DFT results

compound; space group; system; functional; CBM effective mass [m₀]
Cl2 Cu1 Li1; #166; external pressure of 12 GPa; r²SCAN; 0.77
S2 Sn1; #227; under biaxial strain of +2.25% in the (001) plane; PBE+D3(BJ); 0.42
Ba2 O6 Sn1 Ti1; #123; -; PBE; 0.69
InAl3B2N6; P3m1; -; PBE; 0.52